r²SCAN gives ZrBa₄N₄ (P1̄, no. 2) a formation energy of -1.01 eV per atom. r²SCAN gives La4AgGa2 (R-3m) a formation energy of -0.42 eV per atom.